First-principles data

crystal & system & functional & remark & result \\
\hline
the aqueous cleavage of the Si-O bond of Si(OH)3-OHf(OH)3 (a cluster model of a silicate of Hf) by water (helped by H3PO4) & 3 further explicit waters, etchant at 1 mol/L, associative path & LC-ωPBE-D3(BJ)/SMD//B3LYP-D4 & this method missed its lab check; includes the metal's uptake of water; the metal may hold too few waters; forms with a further bridge, which can be much lower, were left out & Gibbs energy of the intermediate relative to the separated reactants (adduct, 25 °C) 1.6 kJ/mol; Gibbs energy of the product complex relative to the separated reactants (25 °C) -81.2 kJ/mol \\
combined attack of HF and H3O⁺ on a VO(OH)2-OVO(OH)2 cluster representing V2O5 with V–O bond rupture in aqueous medium & 1 M pre-complexed etchant, +3 explicit H2O, new metal-ligand bond forms first & r²SCAN-D4/SMD//B3LYP-D4 & this method missed its lab check; includes the metal's uptake of water; the metal may hold too few waters; forms with a further bridge, which can be much lower, were left out & Gibbs energy of the intermediate relative to the separated reactants (with the bond whole and a new group other than water on the metal, 25 °C) 0.1 kJ/mol \\
the aqueous oxidation of the Si-H bond of SiH(SiH3)F-H (a cluster model of silicon) by HO2⁻ & 3 further explicit waters, etchant at 1 mol/L, multistep oxidation & ωB97M-V/C-PCM//B3LYP-D4 & this method missed its lab check & Gibbs energy of the intermediate relative to the separated reactants (adduct, 25 °C) -42.2 kJ/mol; Gibbs energy of the product complex relative to the separated reactants (25 °C) -458.6 kJ/mol \\